First-principles data

Q: What does harmonic transition-state theory on RPBE//rev-vdW-DF2 give for the reaction SiH2* → SiH* + H* on Co/Si-terminated CoSi(100) precovered with 12.8 Si per nm² (1.17 nm² cell) (remark: the surface itself rearranges)?
A: The log10 of the forward rate constant in s⁻¹ (200 °C) is 4.5, the log10 of the forward rate constant in s⁻¹ (300 °C) is 6.0 and the log10 of the forward rate constant in s⁻¹ (400 °C) is 7.0.

Task: estimate the RPBE//rev-vdW-DF2 result for AlH(CH3)* on Al/Sc-terminated Al3Sc(111) precovered with 16.4 Al*/nm² (1.16 nm² cell) (remark: the same calculation in rev-vdW-DF2 missed its lab check on clean surfaces; the surface itself rearranges; an adsorbed state may be short-lived).
Answer: formation energy (against Al(s) and CH4(g)) 0.63 eV and change in adsorption energy from the clean surface (positive if weaker) 0.57 eV